Computed values

orthorhombic InCdBr₃ in Pnma, orthorhombic by HISS -> calculated minimum direct band gap 3.164 eV
SrZrPI in R3m, (11-20) surface, 8.1 Å film by hybrid DFT (HSE06) (remark: doubtful) -> calculated minimum direct band gap 0.311 eV
orthorhombic ordered In₀.₈Ga₀.₂As₀.₂Sb₀.₈ in Imm2, orthorhombic, (010) facet, d_slab = 9.0 Å by DFT (r2SCAN) -> calculated minimum direct band gap 0.756 eV
CuGeSiP3 in Cm by hybrid DFT (HSE06) (remark: doubtful) -> calculated minimum direct band gap 0.427 eV
tetragonal Na₂TlPS₄ in I4̄2m, tetragonal, (100) facet, d_slab = 14.1 Å by DFT (r2SCAN) -> calculated minimum direct band gap 2.820 eV
orthorhombic Pb₂SnS₃ in Pmmn, orthorhombic, (010) facet, d_slab = 18.6 Å by hybrid DFT (HSE06) -> calculated minimum direct band gap 1.733 eV
monoclinic Ag₂In₂GeO₆ in C2/m, monoclinic, (010) facet, d_slab = 9.5 Å by HISS -> calculated minimum direct band gap 2.492 eV
SrPb2Te3 in P-3m1 by LAK -> calculated minimum direct band gap 1.763 eV
CuGeP₂, (110) surface slab, about 8 Å thick, orientation given in the ordered crystal's axes, with antimony in place of the outermost phosphorus by HISS (remark: doubtful) -> calculated minimum direct band gap 0.415 eV
trigonal As₂Se₃ in P3̄m1, trigonal, nanosheet, 2 layers thick by GW (G0W0 from r2SCAN) -> calculated minimum direct band gap 1.236 eV [expt.: bulk As2Se3 (phase not stated): smallest direct gap = 2.0 eV (single crystal, 300 K, optical absorption)]
monoclinic Cd₂ZnS₂Te in Cm, monoclinic, (010) facet, d_slab = 8.3 Å by HISS+SOC -> calculated minimum direct band gap 2.951 eV
monoclinic ordered Mg₀.₅Cd₀.₂₅Zn₀.₂₅Se in Cm, monoclinic, (010) facet, d_slab = 10.4 Å by hybrid DFT (HSE06) -> calculated minimum direct band gap 3.057 eV
full-Heusler TiRu₂Si by mBEEF -> calculated minimum direct band gap 0.893 eV
rhombohedral La₂O₃ in R3̄c, rhombohedral, (0001) facet, d_slab = 5.1 Å by HISS+SOC -> calculated minimum direct band gap 3.705 eV [expt.: La2O3 (C-form, Ia-3): optical gap = 5.6 eV (film, onset of strong absorption, UV absorption edge)]
layered perovskite NaLaTiO₄, (100) facet, d_slab = 5.6 Å by r2SCAN+D3(BJ) -> calculated minimum direct band gap 3.015 eV
monoclinic ordered Al₀.₈Ga₀.₂P₀.₆As₀.₄ in Cm, monoclinic, (010) facet, d_slab = 5.9 Å by hybrid DFT (HSE06) -> calculated minimum direct band gap 1.226 eV